Calculated properties

Crystal, Case, Functional, Remark, ¹⁷O NMR quadrupolar coupling parameter C_Q [MHz]
amorphous InGaZnO4 of low density (5.53 g/cm³), "O atom (bonded to 2 In and 1 Zn; 2.43 Å from the defect) at interstitial H (charge -1; as a hydroxyl; nearest metals Zn at 2.3 Å, In at 2.5 Å, In at 2.6 Å, In at 3.0 Å and Ga at 3.5 Å)", LAK on r2SCAN geometries, "such values missed their lab check; a learned potential made the glass; metals trap two of the electrons, and in HSE06 such forms are almost never as stable as charge +1; includes a lasting rearrangement of the glass; the sign means little, as η is near 1", -4.46